DFT results

When InGa7Se6S2 (space group P3m1) (+2% uniaxial strain along [11-20], other dimensions held) is calculated with r2SCAN+D3(BJ), the strain energy E_s is 2.976 meV atom⁻¹ and the uniaxial stress (+ tensile, − compressive) is 1.911 GPa.